Computed values

Formula & Symmetry & Theory & Magnetic moment [Bohr magnetons per atom] \\
\hline
A15 V3Ge & Pm-3n & r2SCAN & 0.12 \\
tetragonal Sc$_{6}$MgHf & P4/mmm & r2SCAN & 0.18 \\